DFT results

- OH-terminated α-cristobalite SiO2(101), 4.9 single SiOH/nm², reaction O-H* + CoCp2 → O-Co(C5H5)* + CpH (first ligand exchange), 1.63 nm² cell: RPBE//r²SCAN+rVV10 (remark: r2SCAN+rVV10 missed its lab check on barriers; a higher saddle may lie on the way; a spin crossing wasn't calculated) activation barrier (from the adsorbed state) 1.37 eV, transition-state energy (relative to the separated reactants) 1.64 eV, reverse barrier (from the adsorbed products) 0.82 eV
- otherwise Cl-covered Si(001)-2×1, reaction AsH3(g) → AsH2* + H* (dissociative adsorption) at the two atoms of one dimer (bare Si and bare Si), 2.36 nm² cell: RPBE//r²SCAN+rVV10 (remark: r2SCAN+rVV10 missed its lab check on barriers) activation barrier (from the adsorbed state) 0.50 eV, transition-state energy (relative to the separated reactants) -0.01 eV, reverse barrier 1.90 eV